With ωB97X-D3(BJ), we obtain for gaseous ZnEt2(NHMe2)⁺ (doublet, cation of: (dimethylamine)diethylzinc) a ZPE of 6.104 eV.

Calculations on gaseous CH2NHMe (name: methylaminomethyl radical) with ωB97X-D3(BJ) yield a ZPE of 2.154 eV.

Calculations on gaseous IF6 (name: iodine hexafluoride) with ωB97X-D3(BJ) yield a ZPE of 0.323 eV, a smallest harmonic wavenumber of 118 cm⁻¹ and a highest harmonic vibrational frequency of 652 cm⁻¹.

With ωB97X-D3(BJ), we obtain for gaseous SiMeBr3⁻ (doublet, anion of: tribromo(methyl)silane) a ZPE of 1.088 eV, a smallest harmonic wavenumber of 55 cm⁻¹ and a highest harmonic vibrational frequency of 3165 cm⁻¹.

Calculations on gaseous InH3(OMe2)⁺ (doublet, rearranged, cation of: (dimethyl ether)trihydridoindium) with ωB97X-D3(BJ) (remark: DFT may falsely share the charge between the ion's pieces) yield a ZPE of 2.797 eV.

With ωB97X-D3(BJ), we obtain for gaseous GeCl2Br⁻ (singlet, anion of: bromodichlorogermyl radical) a ZPE of 0.077 eV.

With ωB97X-D3(BJ), we obtain for gaseous InHFCl (name: chlorofluorohydridoindium) a ZPE of 0.245 eV.

With ωB97X-D3(BJ), we obtain for gaseous Co(OMe)2⁺ (quintet, cation of: dimethoxocobalt) a ZPE of 2.252 eV.

With ωB97X-D3(BJ), we obtain for gaseous SnMe3(SiCl3)⁻ (doublet, anion of: trimethyl(trichlorosilyl)tin) a ZPE of 3.046 eV.

Calculations on gaseous PH2Br (name: bromophosphine) with ωB97X-D3(BJ) yield a ZPE of 0.505 eV.

Calculations on gaseous GaMe2(OiPr)⁺ (doublet, cation of: isopropoxodimethylgallium) with ωB97X-D3(BJ) yield a ZPE of 4.577 eV.

Calculations on gaseous PbOF2⁻ (doublet, anion of: difluorooxolead) with ωB97X-D3(BJ) yield a ZPE of 0.107 eV.

Calculations on gaseous AlMeBr2 (name: dibromo(methyl)aluminium) with ωB97X-D3(BJ) yield a ZPE of 1.044 eV, a smallest harmonic wavenumber of 34 cm⁻¹ and a highest harmonic vibrational frequency of 3156 cm⁻¹.

Calculations on gaseous Ga(allyl)Me2⁺ (doublet, cation of: (allyl)dimethylgallium) with ωB97X-D3(BJ) yield a ZPE of 3.848 eV.

Calculations on gaseous BEtCl (name: chloro(ethyl)boron) with ωB97X-D3(BJ) yield a ZPE of 1.877 eV.

Calculations on gaseous Rh(EtCp)(CO) (name: carbonyl(ethylcyclopentadienyl)rhodium) with ωB97X-D3(BJ) (remark: a ground state's spin is unsure) yield a ZPE of 4.046 eV.

With ωB97X-D3(BJ), we obtain for gaseous SiH2ClBr⁻ (doublet, anion of: bromochlorosilane) a ZPE of 0.483 eV, a smallest harmonic wavenumber of 137 cm⁻¹ and a highest harmonic vibrational frequency of 2191 cm⁻¹.

Calculations on gaseous GaMe(tBu)⁺ (singlet, cation of: (tert-butyl)(methyl)gallium) with ωB97X-D3(BJ) yield a ZPE of 4.289 eV.

With ωB97X-D3(BJ), we obtain for gaseous Mo(PH3)⁻ (sextet, anion of: (phosphine)molybdenum) (remark: the ion is at best metastable) a ZPE of 0.676 eV, a smallest harmonic wavenumber of 188 cm⁻¹ and a highest harmonic vibrational frequency of 2375 cm⁻¹.

Calculations on gaseous InMe (name: methylindium) with ωB97X-D3(BJ) yield a ZPE of 0.914 eV, a smallest harmonic wavenumber of 454 cm⁻¹ and a highest harmonic vibrational frequency of 3109 cm⁻¹.

Calculations on gaseous AlBr3(C2H4)⁺ (doublet, cation of: tribromo(ethylene)aluminium) with ωB97X-D3(BJ) yield a ZPE of 1.563 eV.

Calculations on gaseous YH2(NH2)⁻ (doublet, anion of: amidodihydridoyttrium) with ωB97X-D3(BJ) yield a ZPE of 0.849 eV, a smallest harmonic wavenumber of 88 cm⁻¹ and a highest harmonic vibrational frequency of 3621 cm⁻¹.

Calculations on gaseous ZnCl(OAc) (name: (acetato)chlorozinc) with ωB97X-D3(BJ) yield a ZPE of 1.438 eV.

With ωB97X-D3(BJ), we obtain for gaseous AsH2Br⁻ (doublet, anion of: bromoarsine) a ZPE of 0.386 eV.